Within one-shot HSE06 on r2SCAN+rVV10 orbitals and geometries, a free-standing (100) slab of monoclinic (P21/c) HfO2 with 12 cation layers (clean slab) (remark: this method missed its lab check; the k-mesh can miss a band edge) is found to have an ionization energy from the bulk VBM averaged over both surfaces of 8.65 eV.
Within HSE06 on r2SCAN+rVV10 geometries, a vacuum-separated ZrO2 (110) slab containing 8 cation planes and constructed from the non-centrosymmetric orthorhombic structure (space group Pca2_1) (ε_biaxial = +3%, bare slab, polar axis ∥ [001]) (remark: not checked against measurements; the k-mesh can miss a band edge) is found to have an average ionization potential of the two surfaces of 6.78 eV, a mean of the top- and bottom-surface EAs of 1.54 eV and a computed Eg (counting any surface states) of 5.23 eV.
an unsupported 6-cation-layer Hf0.5Zr0.5O2 (100) slab cleaved from the antipolar Pbca phase (indexing basis (a, b, c) = (10.0, 5.2, 5.1) Å, interleaved Hf and Zr planes, ε∥ = -1.5% (biaxial), both faces bare) was studied in r2SCAN+rVV10 (remark: the same calculation in HSE06 missed its lab check; the k-mesh can miss a band edge), where its bulk-based ionization potential (IP) of the surface with higher E_vac equals 8.03 eV and its ionisation energy from the bulk band edge (face with the lower vacuum level) equals 7.71 eV.